[GGA-PBEsol] trigonal PtPd3Te8 (P-3m1, trigonal): density of states within about 0.4 eV of the Fermi level = 0.466 states/eV per atom, shear modulus (Hill average) = 34.10 GPa, Young's modulus (Hill average) = 87.99 GPa, elastic constant C11 = 138.6 GPa, elastic constant C12 = 53.78 GPa, elastic constant C13 = 46.83 GPa
[MACE-MPA-0 (machine-learned potential)] FeCoAl2 (P4/mmm), Ir substituting for Co, 1 in 8: substitution energy = -0.62 eV
[GGA-PBEsol] monoclinic Nb2Te3 (P21/m, monoclinic): density of states within about 0.2 eV of the Fermi level = 0.475 states/eV per atom
[GGA-PBEsol] orthorhombic Fr2CdSe2 (Ibam, orthorhombic), V(Cd)[0] defect, 30-atom cell, from the pure elements: formation energy = 3.27 eV